Formula  Space group  System  Method  Remark  Mean electron mass [m_e]
orthorhombic YTlOSe  Pmm2  +1.6% biaxial strain in the (010) plane, other dimensions held  PBEsol  -  0.46
monoclinic lanthanum tantalate (LaTaO4)  P2/c  +1% uniaxial strain along [001]  WC  -  1.59
trigonal Zn4Ta2O9  P-3c1  -  r2SCAN  -  0.53
Rb2LiLuCl6  R-3m  -  r2SCAN+rVV10  -  0.89
orthorhombic CsLuTi2O6  Amm2  at 3 GPa  AM05  -  1.57
cotunnite-type calcium hydride  -  -0.8% biaxial strain in the (010) plane  PBE+D3(BJ)  doubtful: the result may have an error that comes from the set-up or the analysis  0.76
cubic BaSrZr2O6  Fm-3m  -  r2SCAN  -  0.51
hexagonal Li2Be2AsSb  P-6m2  -  PBE+D3(BJ)  -  0.19
monoclinic Ga3AlN4  Cm  -  r2SCAN  -  0.22
rhombohedral BiAlO3  R3c  -2.4% uniaxial strain along [0001]  PBEsol  -  0.42
SrCaHf2O6  Fm-3m  on the lattice of SrCaTi2O6  SCAN  -  0.44
SnGe2Si3N8  Pm  at 15 GPa  r2SCAN  -  0.44